Within DFT (r2SCAN), a neutral Y antisite on the Ir site (YIr) in Ir2 Ru1 Y4 (R-3m) (28-site supercell) is found to have a density of states N(E) averaged over approximately E<sub>F</sub> ± 0.4 eV of 0.560 states/eV per atom.
Au2 Y3 Zn1(110) (P4/mmm) (film thickness 10.1 Å) was studied in HSEsol (remark: doubtful: it includes the strain energy of another functional's geometry), where its surface formation energy equals 1.16 J m-2.
Cu2AlGaSeTe3 (Cm) was studied in DFT (r2SCAN), where its mass density equals 5.476 g/cm3, its mean nearest-neighbour distance equals 2.492 Å, its lattice parameter a equals 11.78 Å, its cell parameter along the b axis equals 8.424 Å, its length of lattice vector c equals 8.383 Å and its interaxial angle β in the conventional cell equals 90.37 °.
Hf3 In3 Pd2(10-10) (P-62m) (film thickness 19.3 Å) was studied in TASK, where its density of states N(E) averaged over approximately E<sub>F</sub> ± 0.2 eV equals 0.527 states/eV per atom.
Co1 Cu2 Ni1(11-20) (P-6m2) (film thickness 3.7 Å) was studied in hybrid DFT (HSE06) (remark: doubtful: the cells may be in different spin or electronic states, so their differences needn't come from the stated change), where its highest spin moment of any atom equals 2.176 μ_B.
Within PET-OMat-S (machine-learned potential), Ca3 In3 Mg1 Sr1 (R3m) is found to have a formation enthalpy of -0.38 eV per atom.
Cu2 In3 Ir1 (C2/m) was studied in DFT (r2SCAN), where its computed band gap E<sub>g</sub> equals 0.00 eV.
Br1 Cs1(10-10) (P6<sub>3</sub>/mmc) (film thickness 12.9 Å) was studied in rMS-RPBEl, where its computed direct band gap equals 4.167 eV. Experiment gives bulk Br1 Cs1 (Pm-3m) a band gap of 7.18 eV.
Within DFT-LDA, a film, in (110) orientation, of Al1 Cu1 Pt1 (with a thickness of about 8 Å) is found to have a computed band gap E<sub>g</sub> of 0.00 eV.
S at the Te position (STe) (site 1 of 2) in As1 Bi3 Sc8 Te4 (R-3m) (1 of 8 replaced) was studied in PET-MAD-S 1.6 (machine-learned potential), where its substitution energy equals -0.36 eV.
A neutral missing I atom (VI) (5-fold site) in I6 Pd1 Rb2 (I4/m) (pure-element reservoirs, 36-atom supercell) was studied in DFT (PBEsol), where its defect formation enthalpy ΔH<sub>f</sub> equals 1.01 eV.
Within r²SCAN+SOC, Mo1 Nb1 W4(010) (Cmm2) (film thickness 13.4 Å) (remark: doubtful: it includes the strain energy of another functional's geometry) is found to have a surface formation energy of 3.24 J m-2.
A neutral missing Hf atom (VHf) in Ge2 Hf1 Ni3 (P6<sub>3</sub>/mmc) (36-site supercell) was studied in DFT (r2SCAN), where its density of states N(E) averaged over approximately E<sub>F</sub> ± 0.4 eV equals 0.575 states/eV per atom.
Within hybrid DFT (HSE06), Ga1 N1 Ti3(100) (P4/mbm) (film thickness 5.7 Å) (remark: doubtful: it includes the strain energy of another functional's geometry) is found to have a surface formation energy of 2.26 J m-2.
A neutral missing In atom (VIn) (site 1 of 8) in As3 In8 P4 Sb1 (P3m1) (48-site supercell) was studied in DFT (r2SCAN), where its average nearest-neighbor outward relaxation at the defect site equals -0.198 Å and its largest displacement magnitude among host-lattice atoms equals 0.457 Å.
Within r²SCAN+rVV10, Co substituting for Ru (site 1 of 2) in 9R-BaRuO3 (R-3m) (16.7% Co) is found to have a density of states N(E) averaged over approximately E<sub>F</sub> ± 0.4 eV of 0.324 states/eV per atom, a spin polarisation near the Fermi level of 27.43 %, a total spin moment per cell of 2.93 μ_B and a highest spin moment of any atom of 1.412 μ_B.
Sb substituting for Zr in 1T-ZrTe2 (P-3m1) (1 in 9) was studied in OFR2, where its density of states N(E) averaged over approximately E<sub>F</sub> ± 0.4 eV equals 0.287 states/eV per atom.
Within DFT (PBEsol), Si at the Sb position (SiSb) in Cs1 Na1 Sb1 (I4/mmm) (1 of 10 replaced) is found to have a substitution energy of 1.83 eV.
Within DFT (r2SCAN), Ag4 Al1 Co2 Cu1 (P4mm) is found to have a density of states N(E) averaged over approximately E<sub>F</sub> ± 0.4 eV of 0.508 states/eV per atom and a highest spin moment of any atom of 2.090 μ_B.
Within DFT (r2SCAN), Ge2 Hf1 Pd2 Zr1 (Pmn2<sub>1</sub>) is found to have an arithmetic mean of the Voigt and Reuss shear moduli of 82.52 GPa, an aggregate Young's modulus Y (VRH) of 212.0 GPa, a ZrPdGe–HfPdGe mixing energy (Pnma endmembers as reference) of 0.193 meV/atom, a Poisson's ratio (Hill) of 0.284, a longitudinal sound velocity v<sub>l</sub> (polycrystalline) of 5.170 km/s and a shear sound speed (polycrystalline) of 2.837 km/s.
Within DFT (PBEsol), a neutral Fr vacancy (12-fold site) in Fr3IrF6 (Fm-3m) (40-atom cell) is found to have a total spin moment per cell of 1 μ_B and a highest spin moment of any atom of 0.153 μ_B.
Sb substituting for Te in Mg2CdHgTe4 (I-4) (1 in 16) was studied in DFT (r2SCAN) (remark: doubtful), where its total spin moment per cell equals 1 μ_B and its highest spin moment of any atom equals 0.270 μ_B.
Within DFT (PBEsol), Ti at the Nb position (Ti<sub>Nb</sub>) in Al1 Nb2 V3 (P6<sub>3</sub>/mmc) (1 of 12 replaced) is found to have a substitution energy of 0.20 eV.
Ni1 Rh1 V6 (Pm-3) was studied in MS-B86bl, where its density of states N(E) averaged over approximately E<sub>F</sub> ± 0.4 eV equals 1.054 states/eV per atom.